Calculated properties

Cs2LiFe(CN)6 (space group Fm-3m, no. 225) was studied in r²SCAN, where its density equals 2.76 g/cm³.